Simulation summary

DFT-r2SCAN gives rhombohedral Gd6TeO12 (space group R-3, #148) an electron mass (in the ab plane) of 0.81 m_e and an electron mass (along c) of 1.2 m_e.
DFT-r2SCAN predicts that monoclinic Sr3CdTa2O9 (space group C2, #5) has an electron mass (along b) of 1.5 m_e, an electron mass (at 6° from [10−1]) of 2.1 m_e and an electron mass (at 23° from [101]) of 5.9 m_e.
DFT-r2SCAN gives orthorhombic K2PdBrF3 (space group Amm2, #38) an electron mass (along c) of 0.65 m_e, an electron mass (along b) of 2.0 m_e and an electron mass (along a) of 12 m_e.
r2SCAN+rVV10 gives tetragonal BaSiAs2 (space group I-42d, #122) an electron mass (in the ab plane) of 0.38 m_e and an electron mass (along c) of 0.78 m_e.
r2SCAN+rVV10 predicts that tetragonal FrBr2 (space group I4/mmm, #139) has an electron mass (in the ab plane) of 6.8 m_e and an electron mass (along c) of 0.59 m_e.
r2SCAN+rVV10 gives trigonal NaPuSnBr6 (space group P-31c, #163) an electron mass (in the ab plane) of 18 m_e and an electron mass (along c) of 24 m_e.
r2SCAN+rVV10 predicts that monoclinic Na2Au2ThTe4 (space group C2/m, #12) has an electron mass (along b) of 0.36 m_e, an electron mass (at 18° from [10−1]) of 0.47 m_e and an electron mass (at 18° from [101]) of 0.87 m_e.
r2SCAN+rVV10 gives triclinic ZnInGaTeS3 (space group P1, #1) an electron mass (at 9° from [1−10]) of 0.20 m_e, an electron mass (at 9° from [11−1]) of 0.21 m_e and an electron mass (at 14° from [111]) of 0.29 m_e.
DFT-r2SCAN gives K2Cd2Si2O7 (space group P-31m) an electron mass (in the ab plane) of 0.41 m_e and an electron mass (along c) of 0.46 m_e.
DFT-r2SCAN predicts that monoclinic Rh(Se2O5)(SeO4) (space group Cc, #9) has an electron mass (at 3° from c) of 6.1 m_e, an electron mass (along b) of 9.0 m_e and an electron mass (at 3° from the normal to the bc plane) of 20 m_e.
r2SCAN+rVV10 gives monoclinic C12H10Na2O6P2 (space group C2/c, #15) an electron mass (along c) of 3.6 m_e and an electron mass (along b) of 8.8 m_e.
DFT-r2SCAN predicts that rhombohedral SnTcF6 (space group R-3, #148) has an electron mass (in the ab plane) of 24 m_e.
r2SCAN+rVV10 predicts that tetragonal PdMo(NH3)4O4 (space group I41/amd, #141) has an electron mass (in the ab plane) of 0.93 m_e and an electron mass (along c) of 12 m_e.
r2SCAN+rVV10 gives tetragonal Sr4SnTe5 (space group I4/mmm, #139) an electron mass (in the ab plane) of 0.14 m_e.
r2SCAN+rVV10 gives tetragonal C2H3InO5 (space group I-42d, #122) an electron mass (in the ab plane) of 5.0 m_e and an electron mass (along c) of 2.2 m_e.
r2SCAN+rVV10 predicts that triclinic RbHfH2Cl8 (space group P-1, #2) has an electron mass (along a) of 6.2 m_e and an electron mass (at 17° from b) of 28 m_e.